Simulation summary

Compound; System; Functional; Remark; log10 of the forward rate constant in s⁻¹ at 200 °C, per site at unit coverages; log10 of the forward rate constant in s⁻¹ at 300 °C, per site at unit coverages; log10 of the forward rate constant in s⁻¹ at 400 °C, per site at unit coverages
reaction of adsorbed RhCl₃ with adsorbed H to give adsorbed RhCl₂ and adsorbed HCl on Rh(111) pre-covered with 11.9 H atoms per nm²; 1.01 nm² cell; harmonic transition-state theory on optB88-vdW//rev-vdW-DF2; "the same calculation in rev-vdW-DF2 missed its lab check on clean surfaces' barriers; the barrier may be too high, as the path starts above the reactants' lowest state; the barrier may be too low, as DFT didn't follow the whole path; DFT didn't follow the whole path; may be too fast, as any rise to the separated fragments isn't counted"; -3.5; -0.6; 1.5